r²SCAN run on HfPdAgIn (space group F-43m) finished: near-Fermi-level density of states (DOS, window half-width ≈ 0.2 eV) = 0.358 states/eV per atom, average Fermi velocity = 5.801 10⁵ m/s, directionally averaged bare plasma frequency = 4.280 eV, ⟨ρλ⟩ (orientational average) = 16.40 10⁻¹⁶ Ω m²
r²SCAN run on Ru2Cu (space group P-6m2) finished: heat of formation = 0.18 eV per atom
PET-OMat-S (machine-learned potential) run on InAl2P2N (space group I-4m2) finished: single-crystal elastic constant C44 = 51.66 GPa, Hill-averaged Poisson ratio = 0.294, Vickers hardness (empirical model) = 6.607 GPa, vL (polycrystal) = 6.344 km/s, polycrystalline shear wave velocity = 3.428 km/s, Debye temperature from elastic constants = 433.1 K
PBEsol run on BaAg2Te2 (space group I4/mmm) finished: calculated band gap = 0.62 eV